Computed values

Task: estimate the HSE result for hexagonal NbTe (#187).
Answer: energy of formation -0.25 eV per atom

Q: What does r2SCAN+SOC give for K4Au4SeS3 (Pm)?
A: The energy of formation is -0.86 eV per atom.

Task: estimate the LDA result for tetragonal Sr4PbS5 (#139).
Answer: energy of formation -1.99 eV per atom

Q: What does HSE give for tetragonal MgCoGa (#107) (remark: doubtful)?
A: The energy of formation is -0.18 eV per atom.

Task: estimate the r2SCAN+SOC result for tetragonal Mg2Sc2Au3Zn (#115).
Answer: energy of formation -0.70 eV per atom

Task: estimate the rev-vdW-DF2 result for HgZn3SeTe3 (Amm2) (remark: doubtful: it includes the strain energy of another functional's geometry).
Answer: energy of formation -0.35 eV per atom

Task: estimate the r²SCAN result for CaCuSi2 (P63/mmc).
Answer: energy of formation -0.27 eV per atom

Q: What does GAM give for ScCuSe2 (P-421m)?
A: The energy of formation is -0.70 eV per atom.

Task: estimate the r²SCAN result for tetragonal EuIr2Ge2 (#139).
Answer: energy of formation -0.79 eV per atom

Task: estimate the SevenNet-0 (machine-learned potential) result for monoclinic PbBiO2F (#11).
Answer: energy of formation -1.58 eV per atom

Q: What does r²SCAN give for tetragonal ZnFe7N2 (#139)?
A: The energy of formation is 0.03 eV per atom.

Task: estimate the SCAN result for trigonal KYS2 (#164).
Answer: energy of formation -2.19 eV per atom

Q: What does PET-OMat-S (machine-learned potential) give for tetragonal Ba2SrLa3Ca6 (#107)?
A: The energy of formation is 0.08 eV per atom.

Task: estimate the GGA-PBEsol result for orthorhombic Ta2Ni2Sn (#65).
Answer: energy of formation -0.19 eV per atom

Q: What does WC give for hexagonal TaB2 (#194) (remark: doubtful: it includes the strain energy of another functional's geometry)?
A: The energy of formation is -0.75 eV per atom.
In experiments on TaB2 (P6/mmm), the formation enthalpy is -209.2 kJ/mol (298 K).

Q: What does WC give for tetragonal ScNaF4 (#123)?
A: The energy of formation is -3.52 eV per atom.

Task: estimate the PET-OMAD-S (machine-learned potential) result for tetragonal Hf2PdCu (#123).
Answer: energy of formation -0.37 eV per atom

Q: What does TPSS give for orthorhombic Ti2ZnAl3 (#65) (remark: doubtful: it includes the strain energy of another functional's geometry)?
A: The energy of formation is -0.41 eV per atom.

Q: What does RPA@r2SCAN give for trigonal TaNb2TiN4 (#156)?
A: The energy of formation is -1.29 eV per atom.

Q: What does LDA give for cubic Pd2P (#225)?
A: The energy of formation is -0.45 eV per atom.

Q: What does r²SCAN give for rhombohedral AuRhS2 (#166)?
A: The energy of formation is -0.52 eV per atom.

Task: estimate the r²SCAN result for TaSb4 (C2/c).
Answer: energy of formation 0.11 eV per atom

Task: estimate the r²SCAN result for trigonal HfTa3Nb2C3 (#156).
Answer: energy of formation -0.69 eV per atom

Task: estimate the GGA-PBEsol result for Cu2ZrSTe2 (C2/m).
Answer: energy of formation -0.66 eV per atom